Simulation summary

CaMg<sub>2</sub>Al<sub>2</sub>N<sub>4</sub> (calcium magnesium aluminum nitride) [Cm], 300 K by DFT (r2SCAN) => frequency ω at which the normalized cumulative κ<sub>L</sub> of 100 nm grains reaches 50% 150 cm^-1, frequency ω at which the normalized cumulative κ<sub>L</sub> of 100 nm grains reaches 90% 389 cm^-1